First-principles data

Formula; System; Functional; Remark; Log10 of the uptake rate on Mo(110) over that on Si3N4 (250 °C); Log10 of the uptake rate on Mo(110) over that on Si3N4 (400 °C); Log10 of the uptake rate on Mo(110) over that on Si3N4 (550 °C)
bare Mo(110) against amorphous Si3N4 having 4.3 NH2 and 4.3 NH sites per nm²; "initial uptake of MoCl5 after the inhibitor 2,2,6,6-tetramethyl-3,5-heptanedione (enol) (100 Pa; a full layer wherever it stays), precursor at 10 Pa"; transition-state theory on r²SCAN+rVV10 (no better than guessing on published processes); "this method missed its lab check on sticking probabilities; first steps on ideal surfaces, not a film's selectivity; one patch of a glass that a learned potential made; the slab has a lower form; this approach missed its lab check on selectivity; uptake on Mo(110) may be too high; uptake on Si3N4 may be too high"; 0.0; 0.1; 0.5